Simulation summary

Cs2KScH6 in Fm-3m was studied in AM05 (remark: doubtful: it includes the strain energy of another functional's geometry), where its formation energy equals -0.25 eV/atom. α-gallium phosphate in P3_121 was studied in GGA-PBE, where its formation energy equals -2.12 eV/atom. In the lab, it shows a formation enthalpy of -1413 kJ/mol (trigonal). Within GGA-PBE, MgCdZnCuO4 in Pm (remark: doubtful: it includes the strain energy of another functional's geometry) is found to have a formation energy of -1.42 eV/atom. strontium gallium tantalate in I4/m was studied in GGA-PBEsol, where its formation energy equals -2.86 eV/atom. Co3Pt3Ni2 in R3m was studied in GGA-PBE, where its formation energy equals 0.03 eV/atom. Within PET-OMat-S (machine-learned potential), RuAg2 in Fm-3m is found to have a formation energy of 1.06 eV/atom. Within MACE-MPA-0 (machine-learned potential), hexagonal La2O3 in P-3m1 is found to have a formation energy of -3.60 eV/atom. Experiment gives it a formation enthalpy of -1793.7 kJ/mol, or -3.7181 eV/atom (A-type, 298 K). Within PET-OMat-S (machine-learned potential), a sheet of NbBiCl in P3m1 (1 layer) (remark: doubtful: it includes the strain energy of another functional's geometry) is found to have a formation energy of -0.51 eV/atom. Within GGA-PBE, WRuO4 in P-421m (remark: doubtful: it includes the strain energy of another functional's geometry) is found to have a formation energy of -1.60 eV/atom. Y2CaSe4 in Fd-3m was studied in LDA, where its formation energy equals -1.89 eV/atom. RbHInBP2O9 in P-1 was studied in RPBE (remark: doubtful: it includes the strain energy of another functional's geometry), where its formation energy equals -1.97 eV/atom. Within SevenNet-l3i5 (machine-learned potential), InGa2As3 in Imm2 is found to have a formation energy of -0.31 eV/atom. ordered Mg0.5Zn0.5O in I4_1/amd was studied in SevenNet-0+D3(BJ) (machine-learned potential), where its formation energy equals -2.14 eV/atom. NbNi2In in P4/mmm was studied in PET-OMat-S (machine-learned potential), where its formation energy equals -0.13 eV/atom. Within PBE+D3(BJ), Bi2Br3I3 in Cm is found to have a formation energy of -0.88 eV/atom. Cu4OS in P-43m was studied in MACE-MPA-0 (machine-learned potential), where its formation energy equals -0.27 eV/atom.